Calculated properties

monoclinic HfO2 [P21/c], Sc on Hf's site, charge +1, spin 1, about C1 symmetry, nucleus: O with 2 Hf at 2.04 to 2.07 Å and 1 Sc at 2.16 Å, 2.56 Å from the atom with the most spin | PBEsol on HSE06 geometries (remark: a lower, rearranged state exists) | isotropic hyperfine interaction with the oxygen-17 nucleus: -6.06 MHz | anisotropic ¹⁷O hyperfine coupling constant b (A∥ = a + 2b): -12.0 MHz | oxygen-17 quadrupole coupling constant (QCC): -2.70 MHz | N↑ − N↓ in the atom's Voronoi cell: 0.160 electrons